{"compound": "initially bare cubic TaN(100), then modified (added O: 7.8 per nm²)", "system": "recoil ejection of O from the surface, PKA: outermost O with 2 O–Ta bonds to the surface, E_PKA = 11.1 eV, direction: outward normal, cell: 0.77 nm², temperature: 0 K, one trajectory", "method": "r2SCAN molecular dynamics", "force on oxygen directed back towards the surface at 54.72 fs [eV/Å]": 0.39}
{"compound": "aminated monoclinic HfO2 (001) carrying 3.8 μ-NH2 per nm² plus 3.8 μ-OH per nm²", "system": "recoil ejection of O from the surface, O sitting 1.25 Å below the top atom, 2-fold coordinated to substrate Hf, one run after a 11.03 eV kick straight out along the normal, lateral cell area 1.06 nm², 0 K", "method": "r2SCAN molecular dynamics", "force on oxygen directed back towards the surface at 4.78 fs [eV/Å]": 5.06, "force on oxygen directed back towards the surface at 10.22 fs [eV/Å]": 5.37, "force on oxygen directed back towards the surface at 15.69 fs [eV/Å]": 4.22, "force on oxygen directed back towards the surface at 23.75 fs [eV/Å]": 1.96, "force on oxygen directed back towards the surface at 32.74 fs [eV/Å]": 1.26, "force on oxygen directed back towards the surface at 43.24 fs [eV/Å]": 0.79}
{"compound": "α-cristobalite SiO2(101) with 4.9 OCH3 per nm²", "system": "recoil ejection of O from the surface, kick along the outward normal to the O atom, which has 2 O-Si bonds to the surface and lies 3.31 Å below the highest atom, 1.63 nm² cell at 0 K, one trajectory after a recoil of 12.02 eV", "method": "r2SCAN molecular dynamics", "force on oxygen directed back towards the surface at 4.59 fs [eV/Å]": 6.31, "force on oxygen directed back towards the surface at 9.95 fs [eV/Å]": 8.10, "force on oxygen directed back towards the surface at 17.44 fs [eV/Å]": 4.62, "force on oxygen directed back towards the surface at 26.44 fs [eV/Å]": 1.61, "force on oxygen directed back towards the surface at 39.94 fs [eV/Å]": 0.86, "force on oxygen directed back towards the surface at 56.44 fs [eV/Å]": 0.45}